a-SiO2 with an OH site density of 4.1 sites/nm², tricarbonyl(trimethylenemethane)ruthenium adsorbed on a full inhibitor layer of trimethoxy(phenyl)silane (bound by SiPh(OMe)3 + H* → SiC8H11O2* + CH4O; 2.1 per nm²), less one molecule per cell,, supercell area of 1.45 nm²; rev-vdW-DF2//r²SCAN+rVV10 (remark: not checked against measurements; one patch of a glass that a learned potential made; the reference layer relaxed to a lower form; the slab has a lower form); adsorption energy for molecular (undissociated) adsorption, negative if favorable: -0.68 eV
bare (110) face of tungsten, MoCl5 adsorbed on a full inhibitor layer of trichloro(propyl)silane (bound by Si(nPr)Cl3 → SiC3H7* + 3 Cl*; 1.3 per nm²), supercell area of 1.48 nm²; rev-vdW-DF2//r²SCAN+rVV10 (remark: not checked against measurements; the inhibitors move aside, over an unknown barrier); adsorption energy for molecular (undissociated) adsorption, negative if favorable: -2.87 eV
a-Al2O3 with an OH site density of 7.2 sites/nm², tricarbonyl(cycloheptatriene)molybdenum adsorbed on a full inhibitor layer of acetic acid (bound by AcOH + OH* → C2H3O2* + H2O; 5.4 per nm²), supercell area of 1.11 nm²; r²SCAN+rVV10 (remark: not checked against measurements; one patch of a glass that a learned potential made; the reference layer relaxed to a lower form; the slab has a lower form); adsorption energy for molecular (undissociated) adsorption, negative if favorable: -0.74 eV
a-HfO2 with an OH site density of 6.7 sites/nm², tricarbonyl(trimethylenemethane)ruthenium adsorbed on a full inhibitor layer of aniline (bound by aniline + OH* → C6H6N* + H2O; 4.2 per nm²), less one molecule per cell,, supercell area of 1.19 nm²; ωB97M-V//r²SCAN+rVV10 (remark: not checked against measurements; one patch of a glass that a learned potential made); adsorption energy for molecular (undissociated) adsorption, negative if favorable: -0.69 eV
amorphous Si3N4 with surface densities of 4.3 NH2 and 4.3 NH per nm², MoO2Cl2 adsorbed on a full inhibitor layer of pinacolborane (bound by HBpin + H* → BC6H12O2* + H2; 1.7 per nm²), less one molecule per cell,, supercell area of 1.16 nm²; optB88-vdW//r²SCAN+rVV10 (remark: not checked against measurements; one patch of a glass that a learned potential made; the slab has a lower form); adsorption energy for molecular (undissociated) adsorption, negative if favorable: -1.51 eV
bare Mo(110), Mo(C6H6)2 adsorbed on a full inhibitor layer of butanethiol (bound by BuSH → C4H9S* + ½ H2; 5.9 per nm²), 1.54 nm² cell; rev-vdW-DF2//r²SCAN+rVV10 (remark: not checked against measurements; a structure isn't fully relaxed); adsorption energy for molecular (undissociated) adsorption, negative if favorable: -0.25 eV
O-covered TiN(111) (1 ML O in the sites the next N layer would occupy), 1/3 of the O carrying H, tetrakis(dimethylamido)molybdenum adsorbed, supercell area of 0.93 nm²; rev-vdW-DF2//r²SCAN+rVV10 (remark: not checked against measurements; a lower, reacted state exists); adsorption energy for molecular (undissociated) adsorption, negative if favorable: -1.02 eV
bare (0001) face of ruthenium, HfCl4 adsorbed on a full inhibitor layer of acetylacetone (enol) (bound by Hacac → C5H7O2* + ½ H2; 2.5 per nm²), less one molecule per cell,, supercell area of 1.57 nm²; r²SCAN+rVV10 (remark: not checked against measurements); adsorption energy for molecular (undissociated) adsorption, negative if favorable: -1.59 eV